Calculated properties

[r2SCAN+SOC] PtSn4-type IrSn4(010) slab, thickness t = 5.7 Å (remark: doubtful: it includes the strain energy of another functional's geometry): specific surface energy = 0.60 J m-2
[PBEsol] Ir2Sb2SeS (space group P2_1): average electron effective mass = 0.74 m0
[WC] Ca6Zn5Ga (space group C2/m), Cd substitutional on Zn (site 2 of 3), 1 of 15 replaced: near-Fermi-level density of states (DOS, window half-width ≈ 0.4 eV) = 0.611 states/eV per atom
[r2SCAN+D3(BJ)] Na3LiWO5(100) slab (space group P-1), thickness t = 10.4 Å: specific surface energy = 1.20 J m-2
[r2SCAN] Sr4MgIn3 (space group R-3m): computed E_gap = 0.00 eV
[vdW-DF-cx] BaSrZr2O6 (space group Imm2): computed E_gap = 3.41 eV
[r2SCAN] K2SrZn2Se3S (space group Cm): V/N = 28.2 Å³ per atom
[r2SCAN+rVV10] Ga2V2O7 (space group C2/m), (010) surface, 8.5 Å film: highest spin magnetic moment among all atomic sites = 0.830 Bohr magnetons